| crystal | symmetry | system | theory | result |
|---|---|---|---|---|
| Er2CuAu | Fm-3m | - | HSE06 | density of electronic states g(E) within roughly 0.2 eV on either side of the Fermi level 0.415 states/eV per atom; spin polarisation near the Fermi level -5.19 %; maximum site-projected spin moment 3.020 Bohr magnetons |
| WSi2C3 | Imm2 | +1.5% strain along [001], no Poisson relaxation | BEEF-vdW | density of electronic states g(E) within roughly 0.2 eV on either side of the Fermi level 0.429 states/eV per atom; strain energy 2.517 meV per atom; uniaxial stress (tension positive) 4.824 GPa |